With PET-OMAD-S+D3(BJ) (machine-learned potential), we obtain for the (001) surface of monoclinic ZrO2 [P21/c] (5.3 Å film) an E_surf of 1.75 J/m². As measured, ZrO2 (monoclinic, P21/c) has a mean surface energy of 1.9 J/m² (surface enthalpy, derived from calorimetric data).
Calculations on the (0 0 1) surface plane of B1 PbS (t_film = 6.0 Å) with PET-MAD-S 1.6 (machine-learned potential) yield an E_surf of 0.13 J/m².
With GGA-PBEsol, we obtain for the (11-20) surface plane of CNb2Sb MAX phase (t_film = 5.0 Å) an E_surf of 2.06 J/m².
Calculations on the (1 1 0) surface plane of BiPb [P4/mmm, no. 123] (t_film = 4.9 Å) with GGA-PBE (remark: doubtful: it includes the strain energy of another functional's geometry) yield an E_surf of 0.25 J/m².
Calculations on the (1 1 0) surface plane of B1 NZr (t_film = 6.5 Å) with MACE-MPA-0 (machine-learned potential) yield an E_surf of 2.39 J/m².
Calculations on the (001) surface of Cu3Al2 [C2/m] (4.2 Å film) with MACE-MPA-0 (machine-learned potential) yield an E_surf of 1.36 J/m².
With MACE-MPA-0 (machine-learned potential), we obtain for the (0 0 1) surface plane of Ni3Sn4 [C2/m, no. 12] (t_film = 14.9 Å) an E_surf of 0.84 J/m².
Calculations on the (100) surface of Ti2SiSn [Pmn21] (5.7 Å film) with PET-MAD-S 1.6 (machine-learned potential) yield an E_surf of 1.59 J/m².
Calculations on the (0 0 1) surface plane of CdHf2 [I4/mmm, no. 139] (t_film = 20.6 Å) with MACE-MPA-0 (machine-learned potential) yield an E_surf of 2.52 J/m².
Calculations on the (10-10) surface plane of Hf2N3Nb [P-3m1, no. 164] (t_film = 8.3 Å) with PET-OMat-S (machine-learned potential) yield an E_surf of 2.19 J/m².
With MACE-MPA-0 (machine-learned potential), we obtain for the (010) surface of Ta2O5 [Cmmm] (19.7 Å film) an E_surf of 0.69 J/m².
Calculations on the (1 1 0) surface plane of AsLiSe2 [C2/m, no. 12] (t_film = 10.8 Å) with GGA-PBEsol (remark: doubtful: the cells may differ in a second way, such as a distortion that only some of them made, so their differences needn't come from the stated change) yield an E_surf of 0.14 J/m².